Computed values

| Crystal | Symmetry | System | Method | Remark | Result |
|---|---|---|---|---|---|
| Ru2CoAgAl6 | Amm2 | at 20 GPa | MS1 | - | near-Fermi-level density of states (DOS, window half-width ≈ 0.2 eV) 0.326 states/eV per atom |
| PdIrLa | No. 74 | under biaxial strain of +4.5% in the (001) plane | PBEsol | - | near-Fermi-level density of states (DOS, window half-width ≈ 0.2 eV) 0.610 states/eV per atom; E_strain 31.68 meV/atom; half-trace of the in-plane stress tensor (compression negative) 5.470 GPa |
| Pd3Au3In2 | Pmmm | - | MACE-MPA-0 (machine-learned potential) | - | incompressibility 126 GPa |
| PbSi5Ge6 | C222 | - | vdW-DF3-opt2 | - | cell volume per atom 23 A^3/atom |
| InCuCo | No. 107 | at 12 GPa | HISS | - | near-Fermi-level density of states (DOS, window half-width ≈ 0.2 eV) 0.219 states/eV per atom; average Fermi velocity 9.828 10⁵ m/s |
| CrCa₂N₃ | No. 2 | - | PBEsol+DMFT | - | largest paramagnetic-state d-shell local moment at long times 0.000 μB; maximum short-time (τ = 0) d-shell moment 1.726 μB |
| As₂SO₂ | No. 1 | P1 ordering, 67% unlike pairs | SCAN | doubtful: it includes the strain energy of another functional's geometry | ΔE relative to the C2 configuration -12.40 meV/atom |
| Pd2S3 | R-3m | - | rev-vdW-DF2 | - | formation energy per atom -0.3 eV/atom |